First-principles data

Within DFT-LDA, vacancy-compensated Gd-doped Pca2₁ Hf₀.₅Zr₀.₅O₂, Gd on 6.25% of cation sites and vacancies on 1.56% of O sites ((001) film with εxx = εyy = -2% in the film plane, one Hf₁₅Zr₁₅Gd₂O₆₃ SQS supercell, homogeneous reversal, former spacer layers carrying the polarization afterwards and former polar layers acting as spacers) (remark: the same calculation in r2SCAN+rVV10 missed its lab check; real films switch at far lower fields) is found to have an ideal coercive field from the steepest point of the switching energy profile, forward of 9.4 MV/cm and a theoretical intrinsic coercivity from the steepest slope of the polarization-reversal path, backward of 6.0 MV/cm.
Within r2SCAN+rVV10, polar orthorhombic (Pca21) Hf0.5Zr0.5O2 with Ce on 6.25% of the cation sites ((111) film at +2% biaxial strain, one quasi-random Hf15Zr15Ce2O64 cell, uniform polarization reversal with the polar and spacer layers swapping roles) (remark: this method missed its lab check; another path to the same state is lower; real films switch at far lower fields) is found to have an ideal coercive field from the steepest point of the switching energy profile, forward of 13.2 MV/cm and a theoretical intrinsic coercivity from the steepest slope of the polarization-reversal path, backward of 13.1 MV/cm.
Within r2SCAN+rVV10, wurtzite GaN with Sc on 45.8% of the cation sites (stress-free, one quasi-random Ga26Sc22N48 cell, uniform polarization reversal through the layered hexagonal structure) (remark: this method missed its lab check; real films switch at far lower fields) is found to have an ideal coercive field from the steepest point of the switching energy profile, forward of 10.9 MV/cm and a theoretical intrinsic coercivity from the steepest slope of the polarization-reversal path, backward of 11.2 MV/cm.
polar orthorhombic (Pca21) Hf0.5Zr0.5O2 with Ca on 3.12% of the cation sites and compensating vacancies on 1.56% of the O sites ((001) film at +2% biaxial strain, one quasi-random Zr16Hf15CaO63 cell, uniform polarization reversal with oxygen crossing the cation planes, through Pbcm) was studied in DFT-LDA (remark: the same calculation in r2SCAN+rVV10 missed its lab check; real films switch at far lower fields), where its ideal coercive field from the steepest point of the switching energy profile, forward equals 16.2 MV/cm and its theoretical intrinsic coercivity from the steepest slope of the polarization-reversal path, backward equals 16.3 MV/cm.
wurtzite Al₀.₆₇Sc₀.₃₃N with 25% Ga on the cation sublattice (zero pressure, single Al₂₀Sc₁₆Ga₁₂N₄₈ SQS realization, uniform (no nucleation or domain walls) switching through the layered hexagonal structure) was studied in GGA-PBEsol (remark: the same calculation in r2SCAN+rVV10 missed its lab check; real films switch at far lower fields), where its ideal coercive field from the steepest point of the switching energy profile, forward equals 12.9 MV/cm and its theoretical intrinsic coercivity from the steepest slope of the polarization-reversal path, backward equals 13.5 MV/cm.
ZrO₂ (polar orthorhombic, No. 29) doped with Sc on 12.5% of cation sites and F on 6.25% of anion sites (stress-free, one Zr₂₈Sc₄O₆₀F₄ SQS, homogeneous ferroelectric reversal, oxygen shifting across the cation planes via the Pbcm phase) was studied in GGA-PBEsol (remark: the same calculation in r2SCAN+rVV10 missed its lab check; real films switch at far lower fields), where its ideal coercive field from the steepest point of the switching energy profile, forward equals 13.2 MV/cm and its theoretical intrinsic coercivity from the steepest slope of the polarization-reversal path, backward equals 13.2 MV/cm.
Within GGA-PBEsol, vacancy-compensated Ca-doped Pca2₁ HfO₂, Ca on 3.12% of cation sites and vacancies on 1.56% of O sites ((001) epitaxial film, biaxial strain of -2%, alloy modelled by one Hf₃₁CaO₆₃ SQS, spatially uniform switching via a tetragonal structure) (remark: the same calculation in r2SCAN+rVV10 missed its lab check; real films switch at far lower fields) is found to have an ideal coercive field from the steepest point of the switching energy profile, forward of 14.1 MV/cm and a theoretical intrinsic coercivity from the steepest slope of the polarization-reversal path, backward of 11.7 MV/cm.
Within r2SCAN+rVV10, HfO₂ in the polar orthorhombic Pca2_1 phase ((001) orientation, +1% biaxial strain, uniform P reversal, +P → tetragonal → -P) (remark: this method missed its lab check; real films switch at far lower fields) is found to have an ideal coercive field from the steepest point of the switching energy profile, forward of 18.3 MV/cm and a theoretical intrinsic coercivity from the steepest slope of the polarization-reversal path, backward of 18.1 MV/cm.
Within r2SCAN meta-GGA, vacancy-compensated Sr-doped Pca2₁ HfO₂, Sr on 3.12% of cation sites and vacancies on 1.56% of O sites ((111) film with εxx = εyy = -3% in the film plane, one Hf₃₁SrO₆₃ SQS supercell, homogeneous reversal, former spacer layers carrying the polarization afterwards and former polar layers acting as spacers) (remark: the same calculation in r2SCAN+rVV10 missed its lab check; real films switch at far lower fields) is found to have an ideal coercive field from the steepest point of the switching energy profile, forward of 13.5 MV/cm and a theoretical intrinsic coercivity from the steepest slope of the polarization-reversal path, backward of 17.1 MV/cm.
Within DFT-LDA, wurtzite GaN with 8.33% Sc on the cation sublattice ((0001)-oriented film at +1% epitaxial strain, biaxial, one Ga₄₄Sc₄N₄₈ special quasirandom structure, uniform switching through the hexagonal layered (h-BN-type) phase) (remark: the same calculation in r2SCAN+rVV10 missed its lab check; real films switch at far lower fields) is found to have an ideal coercive field from the steepest point of the switching energy profile, forward of 36.8 MV/cm and a theoretical intrinsic coercivity from the steepest slope of the polarization-reversal path, backward of 36.9 MV/cm.
wurtzite GaN with 25% B on the cation sublattice (zero pressure, single Ga₃₆B₁₂N₄₈ SQS realization, uniform (no nucleation or domain walls) switching through the layered hexagonal structure) was studied in DFT-LDA (remark: the same calculation in r2SCAN+rVV10 missed its lab check; real films switch at far lower fields), where its ideal coercive field from the steepest point of the switching energy profile, forward equals 32.9 MV/cm and its theoretical intrinsic coercivity from the steepest slope of the polarization-reversal path, backward equals 35.6 MV/cm.
Within DFT-LDA, polar orthorhombic (Pca21) ZrO₂ with Sn on 25% of the cation sites (stress-free, one Zr₂₄Sn₈O₆₄ SQS, homogeneous ferroelectric reversal, oxygen shifting across the cation planes via the Pbcm phase) (remark: the same calculation in r2SCAN+rVV10 missed its lab check; real films switch at far lower fields) is found to have an ideal coercive field from the steepest point of the switching energy profile, forward of 13.8 MV/cm and a theoretical intrinsic coercivity from the steepest slope of the polarization-reversal path, backward of 13.7 MV/cm.
Within r2SCAN meta-GGA, wurtzite-type AlN with magnesium substituted on 16.7% and tantalum on 8.33% of the cation sites ((0001)-oriented film at +1% epitaxial strain, biaxial, one Al₃₆Mg₈Ta₄N₄₈ special quasirandom structure, uniform switching through the hexagonal layered (h-BN-type) phase) (remark: the same calculation in r2SCAN+rVV10 missed its lab check; real films switch at far lower fields) is found to have an ideal coercive field from the steepest point of the switching energy profile, forward of 25.8 MV/cm and a theoretical intrinsic coercivity from the steepest slope of the polarization-reversal path, backward of 24.2 MV/cm.
Within r2SCAN+rVV10, wurtzite-phase ZnO ((0001) film strained biaxially by -1%, single-domain switching through the nonpolar layered hexagonal structure) (remark: this method missed its lab check; real films switch at far lower fields) is found to have an ideal coercive field from the steepest point of the switching energy profile, forward of 34.5 MV/cm and a theoretical intrinsic coercivity from the steepest slope of the polarization-reversal path, backward of 34.4 MV/cm.
wurtzite Al₀.₇₅Sc₀.₂₅N with 4.17% Lu on the cation sublattice (zero pressure, single Al₃₄Sc₁₂Lu₂N₄₈ SQS realization, uniform (no nucleation or domain walls) switching through the layered hexagonal structure) was studied in r2SCAN+rVV10 (remark: this method missed its lab check; real films switch at far lower fields), where its ideal coercive field from the steepest point of the switching energy profile, forward equals 17.1 MV/cm and its theoretical intrinsic coercivity from the steepest slope of the polarization-reversal path, backward equals 16.2 MV/cm.
orthorhombic (oIII, Pca2_1) Hf₀.₇₅Zr₀.₂₅O₂ with 1.56% of its oxygen sites left vacant without charge compensation (0 GPa, one Hf₂₄Zr₈O₆₃ quasirandom supercell, spatially uniform +P to −P switching, tetragonal pathway) was studied in GGA-PBEsol (remark: the same calculation in r2SCAN+rVV10 missed its lab check; real films switch at far lower fields), where its ideal coercive field from the steepest point of the switching energy profile, forward equals 15.7 MV/cm and its theoretical intrinsic coercivity from the steepest slope of the polarization-reversal path, backward equals 15.7 MV/cm.